Q: What does harmonic transition-state theory on optB88-vdW//rev-vdW-DF2 give for the reaction AlH3(N(CH3)3)* → AlH3* + N(CH3)3* on Al/Rh-terminated RhAl(110) precovered with 5.9 Cl per nm² (periodic surface cell of 1.01 square nanometres) (remark: the same calculation in rev-vdW-DF2 missed its lab check on clean surfaces' barriers; the barrier may be too high, as the path starts above the reactants' lowest state; only an estimate, as no saddle converged; may be too fast, as any rise to the separated fragments isn't counted)?
A: The decadic logarithm of the reactive sticking coefficient at 300 °C in the absence of blocking by the layer is 0.0.

Q: What does harmonic transition-state theory on optB88-vdW//rev-vdW-DF2 give for the step H2O2* + O* → OOH* + OH* on Mo(110) with a preadsorbed O coverage of 10.7 nm⁻² (periodic surface cell of 1.12 square nanometres) (remark: the same calculation in rev-vdW-DF2 missed its lab check on clean surfaces' barriers; a bond is so stretched that an adsorbate may be little more than its pieces; a pose with a barely broken bond is lower; includes a transfer of charge that depends on the cell, and is probably overstated; an adsorbed state may be short-lived; the layer has a lower arrangement that the search missed; the layer rearranges into a higher form than its reference, and a lower one may exist; only an estimate, as no saddle converged)?
A: The log10 of the reverse rate constant in s⁻¹ at 300 °C, per site at unit coverages is 2.8.